HSE06 on r²SCAN geometries predicts that a hydroxyl's H at interstitial H (charge +1) in gallium zinc oxide (amorphous, 1 Ga per 2 Zn) (remark: such values missed their lab check, which had only other elements; a learned potential made the glass; most sites include a lasting rearrangement of the glass) has a ²H nuclear quadrupole coupling constant C_Q (mean absolute value, 27 sites) of 0.237 MHz, a ²H C_Q magnitude (min. of 27 sites) of 0.120 MHz, an upper end of the range of ²H C_Q magnitudes at 27 sites of 0.295 MHz, a ²H C_Q magnitude std. dev. (1σ, 27 sites) of 0.046 MHz, a ²H nuclear quadrupole coupling constant C_Q for H on O coordinated to 1 Ga and 1 Zn (mean absolute value, 7 sites) of 0.213 MHz and a ²H nuclear quadrupole coupling constant C_Q for H on O coordinated to 1 Ga and 2 Zn (mean absolute value, 6 sites) of 0.208 MHz. r²SCAN ΔSCF on r²SCAN+rVV10 geometries gives a C atom (in a molecule with no bond to the surface; bonded to 2 O and C) of intact adsorbed tBuCOOH on (101) surface of α-cristobalite SiO2 bearing 2.4 trimethylsiloxy and 2.4 OH groups per square nanometer (coverage 0.61 per nm²) (remark: its lab check passed, but had no case like this; one of several forms of this termination; at best metastable, as a reacted form is lower) a BE(C 1s) relative to E_vac of the surface prior to adsorption (single-line experimental calibration) of 293.71 eV.